| formula | symmetry | case | method | result |
|---|---|---|---|---|
| BaHBrCl | Pm | -1% isotropic strain within the (001) plane | MACE-MPA-0 (machine-learned potential) | E_strain 0.431 meV atom⁻¹; average in-plane normal stress (+ tensile, − compressive) -0.277 GPa |
| gold(I) sulfide | Pn-3m | uniaxial strain ε = +1.6% along [111] | DFT (PBEsol) | E_strain 0.198 meV atom⁻¹; stress along the uniaxial loading direction (positive for tension) 0.162 GPa |